C15H9F5N2O2 (space group P-1) / r2SCAN+rVV10 / VB1–VB2 splitting: 0.00 eV